Calculated properties

When tetragonal SnGe4SiN8 (I-4, tetragonal) is calculated with DFT (LDA), the calculated maximum gap around the Fermi energy is 1.790 eV and the calculated E_gap (HOMO-LUMO) is 1.790 eV.